When Ti₄GaC₂As in P-6m2 is calculated with HSE, the calculated E_gap is 0.00 eV.
We ran PET-MAD-S 1.6 (machine-learned potential) on Ca₃WN₃ in P6₃/m and found that its shear modulus (VRH average) is 24.59 GPa, its polycrystalline Young's modulus (Hill) is 65.08 GPa, its elastic tensor component C11 is 73.71 GPa, its elastic tensor component C12 is 55.72 GPa, its elastic tensor component C13 is 37.32 GPa and its elastic tensor component C33 is 159.0 GPa.